First-principles data

MS0 predicts that RbHBrI in Pm has a formation energy per atom of -1.01 eV per atom.

DFT (PBEsol) predicts that Cu2CoSiSe4 in I-42m has a formation energy per atom of -0.21 eV per atom.

vdW-DF-C09 gives TaNbGe in Fmmm (remark: doubtful: it includes the strain energy of another functional's geometry) a formation energy per atom of -0.32 eV per atom.

SevenNet-l3i5 (machine-learned potential) predicts that HfTi3Ru2Pt2Sb4 in C2 has a formation energy per atom of -0.75 eV per atom.

SevenNet-0 (machine-learned potential) predicts that YInS3 in R3c has a formation energy per atom of -1.28 eV per atom.

MS-B86bl gives Hf6CNO in P312 a formation energy per atom of -1.16 eV per atom.

SevenNet-l3i5 (machine-learned potential) gives GaAl4P5 in I-4 a formation energy per atom of -0.60 eV per atom.

rVV10 predicts that SrPb3O4 in I4mm has a formation energy per atom of -1.60 eV per atom.

r²SCAN+rVV10 predicts that HfNbPtSe6 in P3m1 has a formation energy per atom of -0.96 eV per atom.

PET-OMat-S (machine-learned potential) predicts that LaRu2P2 in I4/mmm has a formation energy per atom of -1.05 eV per atom.

PET-MAD-S 1.6 (machine-learned potential) gives HfZrN2 in P6_3/mmc a formation energy per atom of -2.00 eV per atom.

DFT-LDA gives NaLi3Sr2S4 in Cm a formation energy per atom of -1.86 eV per atom.

DFT (r2SCAN) gives Ru2Si in Fm-3m a formation energy per atom of -0.14 eV per atom.

WC predicts that MgCd2HgS4 in Amm2 (remark: doubtful: it includes the strain energy of another functional's geometry) has a formation energy per atom of -0.72 eV per atom.

PET-OMat-S (machine-learned potential) predicts that Ru2CoAl3 in P4/mmm has a formation energy per atom of -0.61 eV per atom.

DFT (r2SCAN) gives HfPtNiAl in F-43m a formation energy per atom of -0.87 eV per atom.

DFT (PBEsol) gives MoTi3CN in Amm2 a formation energy per atom of -0.92 eV per atom.

revTPSS predicts that Ti4SeS in P-6m2 has a formation energy per atom of -0.91 eV per atom.

TM predicts that WPtAgAl in F-43m has a formation energy per atom of 0.28 eV per atom.

MACE-MPA-0 (machine-learned potential) gives LuBiO3 in R3c a formation energy per atom of -2.60 eV per atom.

DFT (PBEsol) predicts that TaWZr2C4 in Pmm2 has a formation energy per atom of -0.15 eV per atom.

hybrid DFT (HSE06) gives Mn3PtN in P-4m2 a formation energy per atom of -0.59 eV per atom.

DFT (r2SCAN) predicts that NbPtAg4 in F-43m has a formation energy per atom of 0.35 eV per atom.

As measured, SiP (Cmc21) has a formation enthalpy of -15 kcal/mol. r²SCAN+D3(BJ) gives SiP in R3m a formation energy per atom of -0.17 eV per atom.